Computed values

## oxygen interstitial in melt-quenched amorphous InGaZnO$_{4}$ (3 K/ps), peroxo site, q = 0 geometry: d(O–Ga) = 1.92 Å, d(O–In) = 2.22 Å, d(O′–Ga) = 1.94 Å, d(O′–In) = 2.14 Å
HSE06 hybrid DFT results
remark: a learned potential made the glass; not checked against measurements, and a related check on crystals missed; the RPA puts such levels lower in energy; one site in one model
(0/2−) CTL below the CBM: 0.63 eV

## F_O in amorphous Ga-Zn oxide (Ga:Zn = 1:5), O site, originally CN = 4 with r(O–Zn) = 1.96, 2.00, 2.02, 2.03 Å
HISS results
remark: a learned potential made the glass; not checked against measurements; one site in one model; the ion has left its site, so it's more like an interstitial near a neutral vacancy
(+/−) CTL below the CBM: -0.30 eV